Computed values

formula & case & method & remark & ruthenium 3d5/2 core-electron binding energy shift (ΔCEBE) from the same level in the substrate [eV] & Ru 3d5/2 initial-state shift vs. the substrate line [eV] & core-hole screening contribution to the Ru 3d5/2 BE shift relative to the substrate signal [eV] \\
\hline
clean RuAl(110) slab & surface Ru atom (bonded to 6 Al and 4 Ru, and to N of the adsorbate; 0.2 Å above the adsorbate-free surface's top heavy atom) beside intact adsorbed HNEt2, adsorbate coverage of 1.00 per nm² & r2SCAN ΔSCF on r2SCAN+rVV10 geometries & its lab check passed, but had no case like this & 0.17 & 0.29 & -0.12 \\